DFT results

Within r2SCAN meta-GGA, Ba2Ir3O10 (C2/m) is found to have an E_form of -1.49 eV per atom.
Within r2SCAN+U, Cu3Ba4O6F2 (I4/mmm) is found to have a largest local moment of 0.59 μB and a μ0M of 0.00 T.
KNiGa4Ge2 (P4/mmm) was studied in r2SCAN meta-GGA, where its V/N equals 18.7 Å^3/atom.
The (001) facet of BiZr2 (I4/mmm) was studied in r2SCAN+rVV10, where its vacuum work function equals 3.33 eV.
Within r2SCAN meta-GGA, Hf6BaN9 (P-1) is found to have a V/N of 14.8 Å^3/atom.
Within r2SCAN meta-GGA, the (001) facet of IrB (Pnma) (slab: large) is found to have a ΔE_ads(H2O) at the r²SCAN level of -0.97 eV, a ΔE_ads(NH3) at the r²SCAN level of -1.41 eV and a H2O adsorption energy minus NH3 adsorption energy with the r2SCAN meta-GGA functional of 0.43 eV.
The (001) surface of LiLaOTe (P4/nmm) was studied in r2SCAN+rVV10, where its semilocal ionisation potential IP = E_vac − EV equals 4.58 eV and its semilocal electron affinity χ = E_vac − EC equals 1.96 eV.
La2PbS4 (I-42d) was studied in r2SCAN meta-GGA, where its E_form equals -1.97 eV per atom.
The (201) facet of WTaCsO5F2 (Cm) was studied in r2SCAN+rVV10 (remark: may be polar), where its surface energy per unit area equals 0.87 J m⁻².
Within r2SCAN meta-GGA, Bi2Pd5Hf (I4/mmm) is found to have an E_form of -0.56 eV per atom.
Al2CuLiS4 (I-4) was studied in r2SCAN meta-GGA, where its V/N equals 18.9 Å^3/atom.
Pt3MgO6 (Cmmm) was studied in HSE06 hybrid DFT, where its calculated E_gap equals 1.33 eV.
Within revTPSS, GaAg4Pt4 (R-3m) is found to have an E_form of -0.14 eV per atom.
Pt2Ba4Se (R-3m) was studied in r2SCAN+rVV10, where its E_form equals -1.15 eV per atom.
Within HSE06 hybrid DFT, TlBO2 (R-3c) is found to have a calculated minimum direct band gap of 3.91 eV.
NiLaBH (P4/nmm) was studied in r2SCAN meta-GGA, where its magnetic moment per atom equals 0.00 μ_B/atom.
Within r2SCAN meta-GGA, the (102) facet of CuBiBr4 (P4122) is found to have a surface energy per unit area of 0.12 J m⁻².
Within r2SCAN meta-GGA, Ga15SbAs16 (I-43m) is found to have an E_form of -0.37 eV per atom.
Within HSE06 hybrid DFT, Sr7Ag24LiF48 (Cmm2) is found to have a calculated E_gap of 0.43 eV.
Within the study of doping limits (r2SCAN, against HSE06's band edges), ordered Ge0.1Si0.9 (R3m) is found to have a p-type Fermi-level pinning energy above the valence-band maximum of -1.37 eV and a depth of the n-type pinning level below the bottom of the conduction band of -1.52 eV.
Ta2IrAlO8 (P2) was studied in HSE06 hybrid DFT, where its magnetic moment per atom equals 0.00 μ_B/atom.
ordered ThCd0.5Zn0.5AsN (P4/nmm) was studied in r2SCAN+rVV10, where its shear modulus equals 48 GPa and its Young's modulus equals 120 GPa.
Within r2SCAN meta-GGA, NaBC7 (P2/m) is found to have a magnetic moment per atom of 0.00 μ_B/atom.
GaFe2 (P-3m1) was studied in r2SCAN meta-GGA, where its shear modulus equals 70 GPa and its Young's modulus equals 182 GPa.
Within r2SCAN+rVV10, Al3SbTe3 (Pmn21) is found to have a calculated E_gap of 1.44 eV.
AgBiCu23As7S32 (Cm) was studied in r2SCANh, where its theoretical density equals 4.67 g/cc and its decomposition energy ΔEd (compound minus competing phases) equals 17 meV per atom.
K4WTcSb2F24 (Pmmm) was studied in r2SCAN meta-GGA, where its V/N equals 16.8 Å^3/atom.
Os2TiSi (Fm-3m) was studied in HSE06 hybrid DFT, where its calculated E_gap equals 0.63 eV.
ZnMg2Cu3Cs3Te6 (Imm2) was studied in r2SCAN meta-GGA, where its shear modulus equals 12 GPa and its Young's modulus equals 32 GPa.
NiHg2Ag2F18 (P-3) was studied in r2SCAN+rVV10, where its V/N equals 13.0 Å^3/atom.
Within r2SCAN meta-GGA, Sn2PtNi (P-3m1) is found to have an E_form of -0.43 eV per atom.
Ga4Zr10Sc2C7Br (R-3m) was studied in r2SCAN meta-GGA, where its magnetic moment per atom equals 0.00 μ_B/atom.